crystal	symmetry	case	functional	remark	result
monoclinic Cr5Al	C2/m	-	PET-OMat-S (machine-learned potential)	-	minimum optical phonon frequency ω_min at the Γ point (imaginary modes negative) 184.3 1/cm
monoclinic TiAu6Ag	C2/m	-	EAM (force field)	-	minimum optical phonon frequency ω_min at the Γ point (imaginary modes negative) 50.23 1/cm
cubic ScNi2	Fd-3m	at 5 GPa	GGA-PBEsol	-	minimum optical phonon frequency ω_min at the Γ point (imaginary modes negative) 113.6 1/cm
hexagonal ZrPo	P6_3/mmc	-	GGA-PBEsol	-	minimum optical phonon frequency ω_min at the Γ point (imaginary modes negative) 93.36 1/cm
orthorhombic InBPAs	Pmn2_1	-	GGA-PBEsol	-	minimum optical phonon frequency ω_min at the Γ point (imaginary modes negative) 49.92 1/cm
triclinic Fe3As2O8	P-1	-	MACE-MPA-0 (machine-learned potential)	-	minimum optical phonon frequency ω_min at the Γ point (imaginary modes negative) 56.31 1/cm
monoclinic Nb4Ru5Pt	C2/m	-	GGA-PBEsol	-	minimum optical phonon frequency ω_min at the Γ point (imaginary modes negative) 85.24 1/cm
cubic ZnLi7	Fm-3m	-	GGA-PBEsol	-	minimum optical phonon frequency ω_min at the Γ point (imaginary modes negative) 86.10 1/cm
orthorhombic Cl (chlorine)	Cmce	-	rev-vdW-DF2	-	minimum optical phonon frequency ω_min at the Γ point (imaginary modes negative) 36.60 1/cm
tetragonal CsAuC2	P4_2/mmc	-	GGA-PBEsol	-	minimum optical phonon frequency ω_min at the Γ point (imaginary modes negative) 18.11 1/cm
monoclinic SrMgAg2Au3	C2	-	MACE-MPA-0 (machine-learned potential)	-	minimum optical phonon frequency ω_min at the Γ point (imaginary modes negative) 46.14 1/cm
Hf4CoGa	P4/mcc	-	GGA-PBEsol	-	minimum optical phonon frequency ω_min at the Γ point (imaginary modes negative) 61.61 1/cm
tetragonal Hf4WN4	I4/m	-	MACE-MPA-0 (machine-learned potential)	-	minimum optical phonon frequency ω_min at the Γ point (imaginary modes negative) 46.87 1/cm
cubic Sn3As4	P-43m	at 2 GPa	GGA-PBEsol	-	minimum optical phonon frequency ω_min at the Γ point (imaginary modes negative) 52.47 1/cm
InAu3O6	P-1	-	GGA-PBEsol	doubtful: it relaxed to a cell whose proportions differ from the given one's by over 8%	minimum optical phonon frequency ω_min at the Γ point (imaginary modes negative) 74.16 1/cm; average high-frequency dielectric constant 7.622; mean long-wavelength refractive index 2.761
trigonal YHfTaO6	P-31c	-	SevenNet-l3i5 (machine-learned potential)	-	minimum optical phonon frequency ω_min at the Γ point (imaginary modes negative) 63.87 1/cm
trigonal Cs2NiTeO6	P-3m1	-	PET-OMAD-S (machine-learned potential)	-	minimum optical phonon frequency ω_min at the Γ point (imaginary modes negative) 40.03 1/cm
β-InSe	P63/mmc	-2% biaxial strain in the (0001) plane	rev-vdW-DF2	-	minimum optical phonon frequency ω_min at the Γ point (imaginary modes negative) 16.08 1/cm
orthorhombic MgHf3Ir2NiIn2	Amm2	-	GGA-PBEsol	-	minimum optical phonon frequency ω_min at the Γ point (imaginary modes negative) 85.49 1/cm
monoclinic C5H4F2OS2	C2/c	-	rVV10	-	minimum optical phonon frequency ω_min at the Γ point (imaginary modes negative) 47.57 1/cm
tetragonal WFe2Ni	P4/mmm	-	r²SCAN	-	minimum optical phonon frequency ω_min at the Γ point (imaginary modes negative) 157.9 1/cm
tetragonal MgIn2	I4/mmm	+3% uniaxial strain along [110]	MACE-MPA-0 (machine-learned potential)	-	minimum optical phonon frequency ω_min at the Γ point (imaginary modes negative) 37.94 1/cm
rhombohedral V2WCr2	R-3m	-	GGA-PBEsol	-	minimum optical phonon frequency ω_min at the Γ point (imaginary modes negative) 214.3 1/cm
tetragonal NbAl4	I4/m	-	GGA-PBEsol	-	minimum optical phonon frequency ω_min at the Γ point (imaginary modes negative) 192.9 1/cm